[r²SCAN+rVV10] Pnma Ca2SiO4(010) on P-6c2 BaTiSi3O9(11-20): shortest distance across = 1.64 Å, interface dipole = -2.27 eV
[r²SCAN+rVV10] R-3m GeSb2Te4(0001) on P-3m1 MgAl2C2(0001): work of separation = 0.486 J/m², shortest distance across = 2.92 Å, interface dipole = 0.818 eV